Computed values

crystal	space group	case	functional	result
Cd4HgSeTe4	P1	-	DFT (PBEsol)	ΔEf -0.36 eV/atom
Ca-Mg-In compound CaMgIn	P-62m	(10-10) surface, 20.7 Å thick film	DFT (PBEsol)	electron work function 3.19 eV
niobium ruthenium germanide NbRu3Ge2	P4/mmm	(101) surface, 5.7 Å thick film	DFT (PBEsol)	electron work function 4.49 eV
Au	Im-3m	Y substituting for Au, 1 in 32	DFT (r2SCAN)	lattice parameter a 3.295 Å; average distance from the dopant site to its 8 nearest neighbors 2.931 Å; per-atom volume change ΔV/V0 1.566 %
Sc4AsTeSe3	Cm	-	PET-OMAD-S (machine-learned potential)	transverse sound velocity vt of the polycrystalline aggregate 2.826 km s⁻¹; θD from the mean sound velocity 329.4 K
As4GaIn4N(100) surface	I-4	9.1 Å thick film	hybrid DFT (HSE06)	electron affinity (EA) 3.82 eV
Ca-Ru-Ir-Sn compound Ca2RuIrSn4	Amm2	Cu replacing Ir (CuIr), 1 of 4 replaced	DFT (r2SCAN)	electronic DOS in a window of about ±0.4 eV centered on the Fermi energy 0.423 states/eV per atom
titanium niobium boride Ti2NbB4	Immm	neutral Ti vacancy (VTi), relative to the pure elements, supercell of 35 atoms	DFT (r2SCAN)	formation energy E_f 5.03 eV